DFT results

## BaCaMn2O5 (P4/mmm), neutral Ca-on-Mn antisite, 36-atom cell
r²SCAN+rVV10 results
remark: not the ground state
electronic density of states near the Fermi level (within about 0.4 eV): 0.138 states/eV per atom
DOS spin polarization near EF: 99.68 %
net spin magnetic moment per cell: 27 μ_B
largest local magnetic moment (spin contribution): 3.471 μ_B

## BCo4La (P6/mmm), Ba substitutional on La (20-fold site), 1 in 6
r²SCAN+rVV10 results
electronic density of states near the Fermi level (within about 0.4 eV): 0.793 states/eV per atom
DOS spin polarization near EF: -54.99 %
net spin magnetic moment per cell: 25.46 μ_B
largest local magnetic moment (spin contribution): 1.952 μ_B